Crystal	Space group	Case	Functional	Remark	Result
hydroxylated rutile SnO2(110) at terminal and bridging OH coverages of 4.7 and 4.7 per nm²	-	reaction O-H* + O-InMe2* → (O)2InMe* + CH4 (later ligand exchange; following O-H* + InMe3 → O-InMe2* + CH4; the grafted In is bonded to one O and one OH of the surface), 1.29 nm² supercell	RPBE//r2SCAN+rVV10	not checked against measurements; sensitive to the slab's thickness	reaction energy (to the separated products) -0.69 eV; reaction energy (to the adsorbed products, before desorption) -0.60 eV; desorption energy of the gaseous product -0.09 eV
Cu	Fm-3m	Ar interstitial, most stable site, Ar takes a site of Cu and pushes that atom out, Ar next to 13 Cu, host Cu displaced off the lattice sites	DFT (r2SCAN)	-	Bader charge of Ar -0.13 e; Bader volume of Ar 14.8 Å³
nitrogen at a coherent Σ3 (111)[1-10] twin boundary in face-centered cubic rhodium	-	interstitial, 3.2 solute atoms/nm²	DFT (r2SCAN)	the solute's site lies off the boundary plane	shortest N-Rh distance 1.99 Å; Bader charge of the N solute -0.90 e; expansion normal to the boundary, relative to the clean one 0.17 Å
RuSi	Pm-3m	-	RPBE on rescaled r2SCAN geometries	not checked against measurements	bulk ballistic conductance per area at 300 K (along [010]) 0.444 ×10¹⁵ S/m²
gaseous ScS⁻	-	singlet, anion of: scandium monosulfide	ωB97X-D3(BJ)	-	Hirshfeld charge on the Sc atom -0.32 e; Hirshfeld charge on the S atom -0.68 e
Ru(CH3)F4* + H* → RuF4* + CH4* on Al-terminated RuAl(100)	-	-	harmonic transition-state theory on rev-vdW-DF2	this method missed its lab check on barriers; the saddle is only one stage's, and another may be higher; a much lower path may exist; DFT didn't follow the whole path	log10 of the forward rate constant in s⁻¹ (200 °C, per site at unit coverages) -2.2; log10 of the forward rate constant in s⁻¹ (300 °C, per site at unit coverages) 0.4; log10 of the forward rate constant in s⁻¹ (400 °C, per site at unit coverages) 2.3; log10 of the backward rate constant in s⁻¹ (300 °C, per site at unit coverages) -4.0
O at the asymmetric 33.6° grain boundary (-2 -13 5)/(-3 -3 2) (Σ33) in bcc Mo	-	lowest-energy configuration found, 1.43 solute atoms/nm²	DFT (r2SCAN)	-	shortest O-Mo distance 2.05 Å; mean Bader charge of the O solute atoms -1.24 e; mean Voronoi volume of the O solute atoms 11.4 Å³
CH2OH* → CH2* + OH* on Si-terminated NiSi2(111)	-	-	harmonic transition-state theory on rev-vdW-DF2	this method missed its lab check on barriers	log10 of the forward rate constant in s⁻¹ (200 °C) 4.4; log10 of the forward rate constant in s⁻¹ (300 °C) 5.8; log10 of the forward rate constant in s⁻¹ (400 °C) 6.8; log10 of the backward rate constant in s⁻¹ (300 °C, per site at unit coverages) -2.7
beta-Si3N4	P63/m	C on N's site, charge +1, C3 symmetry, atom: the defect's C, with 1 N and 3 Si as neighbours	DFT (r2SCAN)	-	single-atom (Einstein) wavenumber (stiffest axis, with all other atoms held) 811 cm-1; single-atom (Einstein) wavenumber (middle axis, with all other atoms held) 810 cm-1; single-atom (Einstein) wavenumber (softest axis, with all other atoms held) 528 cm-1
polar orthorhombic (Pca21) HfO2 with Gd on 6.25% of the cation sites and F on 3.12% of the anion sites	-	stress-free, one quasi-random Hf30Gd2O62F2 cell	DFT (PBEsol)	not checked against measurements	lattice constant a 5.252 Å; lattice constant b 5.045 Å; lattice constant c 5.072 Å
gas-phase reaction InCl2(OEt) → InCl2 + OEt	-	-	PBE0-D3(BJ)	not checked against measurements	bond dissociation enthalpy at 298 K 262.3 kJ/mol; reaction entropy at 298 K and 1 bar 180 J/(mol K)
regular O atom near the a-Al2O3/a-InGaZn4O7 interface	-	6.4 Å into the amorphous InGaZn4O7 from interface 1, total charge +1, reaction: O-H → H on another O, sought towards the channel's middle	r2SCAN + transition-state theory with a kT/h prefactor	one path at one site in one model; the products have a lower arrangement; not checked against measurements	log10 of the zero-point-corrected reverse rate per second (at 125 °C) 8.4; log10 of the zero-point-corrected reverse rate per second (at 400 °C) 10.5
hafnon (HfSiO4)	-	Si-site B, charge +1, spin 1, about C2v symmetry, nucleus: O with 1 B at 1.41 Å and 2 Hf at 2.17 to 2.28 Å, 2.46 Å from the atom with the most spin, mean of 2 alike	r2SCAN on HSE06 geometries	a lower, rearranged state exists	quadrupole coupling eQVzz/h of ¹⁷O -3.43 MHz; net spin on the atom (in its Voronoi cell) 0.142 electrons
loss of the Cl ligand (Al(acac)Cl* → Al(acac)* + Cl*) over Al/Rh-terminated RhAl(110)	-	acac: acetylacetonate	optB88-vdW//rev-vdW-DF2	the same calculation in rev-vdW-DF2 missed its lab check	activation barrier from the adsorbed reactant 0.47 eV
clean ruthenium (0001) surface	-	reaction Hf(NMe2)4 → C8H23HfN4* + H* (by C-H scission; Hf(NMe2)4 = tetrakis(dimethylamido)hafnium) at a full inhibitor layer of acetic acid (bound by AcOH → C2H3O2* + ½ H2; 7.6 per nm²), less one molecule per cell,, surface cell area 1.57 nm², p = 10 Pa	transition-state theory on r2SCAN+rVV10	not checked against measurements; an unconfirmed saddle; with estimated vibrations	Arrhenius activation energy of the reaction from the adsorbed state (250 °C) 0.70 eV; log10 of the prefactor of the reaction from the adsorbed state in s⁻¹ (250 °C) 8.6; log10 of the rate constant of the reaction from the adsorbed state in s⁻¹ (250 °C) 1.8; log10 of the reaction probability per collision (250 °C) -12.4
antipolar orthorhombic (Pbca) Hf0.5Zr0.5O2 doped with 6.25 cat.% Sc, charge-compensated by oxygen vacancies on 1.56% of the O sites	-	coherent with the (111) plane of the polar phase at +3% biaxial strain, in its own most stable orientation, one SQS supercell (Hf15Zr15Sc2O63)	r2SCAN+rVV10	-	volume per cation site 34.49 Å³; mean in-plane stress (positive if tensile) 10.3 GPa
Ni2Si	Pnma	V_Ni–V_Si complex	PBEsol + transition-state theory with r2SCAN vibrations	the same calculation in r2SCAN missed its lab check on diffusion in compounds; a lower path may exist	log10 of the defect's own diffusion coefficient in cm²/s at 300 °C (along b) -11.9
Ta in place of Hf at the 180° domain wall on (100) in polar orthorhombic (Pca21) HfO2	-	with the tetragonal pattern kept and the polar layers in register, charge +1, defect at (0, 0, 0) of the non-polar parent's cell, one defect per 51 Å² of wall, wall moving with oxygen staying in its cation tetrahedron	r2SCAN on r2SCAN+rVV10 geometries	not checked against measurements; depends on the cell's width	barrier for the same area of wall without the defect 0.321 eV
LiPtGa2	Fm-3m	-	RPBE	not checked against measurements	squared Drude plasma energy 48.8 eV²
the gas-phase dissociative ionization e⁻ + MoHF4 → MoF4 + H⁺ + 2 e⁻	-	-	ωB97M-V//ωB97X-D3(BJ)	not checked against measurements	thermochemical threshold energy at 0 K 15.19 eV
HfZrO4	Pc	O-site S, chemically ordered alloy, most stable configuration at every charge state	hybrid DFT (HSE06)	the supercell may bias an open shell's anisotropy; its two charges lie on unlike sites or axes; not checked against measurements	transition level above the valence band top at a hydrostatic volume change of -1.5% (0/-1) 5.404 eV; transition level above the valence band top at a hydrostatic volume change of +1.5% (0/-1) 5.309 eV; transition level above the valence band top at -2% biaxial strain in the (001) plane (0/-1) 5.343 eV; transition level above the valence band top at +2% biaxial strain in the (001) plane (0/-1) 5.353 eV; transition level above the valence band top at -1% strain under uniaxial stress along [100] (0/-1) 5.324 eV; transition level above the valence band top at +1% strain under uniaxial stress along [100] (0/-1) 5.380 eV
H-covered Si(001)-2×1, strained by +1.5% in its plane	-	reaction H(g) + H* → H2(g) (abstraction by a radical) at a surface Si atom, 2.44 nm² cell	r2SCAN+rVV10	not checked against measurements	reaction energy (from the separated reactants to the separated products) -1.18 eV; reaction energy (from the separated reactants to the adsorbed products, before desorption) -1.20 eV; desorption energy of the gaseous product 0.02 eV
La_W in free-standing monolayer 2H-WS2	-	-	rev-vdW-DF2	a lower bound, as the guest's own compounds aren't counted; not checked against measurements	formation energy when neutral (W-rich, with La from double-hcp La) 2.44 eV; formation energy when neutral (S-rich, with La from double-hcp La) -0.05 eV
α-cristobalite SiO2(101) slab with single (Q3) silanols at a coverage of 4.9 nm⁻²	-	C atom (in a molecule with no bond to the surface; bonded to 2 H, C and Si) of intact adsorbed (3-aminopropyl)triethoxysilane, surface coverage 0.61 nm⁻²	r2SCAN ΔSCF on r2SCAN+rVV10 geometries	not checked against measurements	core-level C 1s binding-energy shift (relative to C bonded to 2 H, C and Si in gaseous APTES) 0.36 eV; initial-state part of the C 1s shift (relative to C bonded to 2 H, C and Si in gaseous APTES) 0.90 eV; final-state (screening) part of the C 1s shift (relative to C bonded to 2 H, C and Si in gaseous APTES) -0.54 eV